Ta₃Al₅ (Pmmm) was studied in PET-OMAD-S (machine-learned potential), where its arithmetic mean of the Voigt and Reuss shear moduli equals 85.80 GPa, its Hill-averaged Young's modulus equals 214.5 GPa, its Voigt-Reuss-Hill Poisson ratio ν_VRH equals 0.250, its vL (polycrystal) equals 5.405 km s⁻¹, its transverse sound velocity vt of the polycrystalline aggregate equals 3.120 km s⁻¹ and its Debye temperature ΘD from the average sound velocity equals 409.6 K.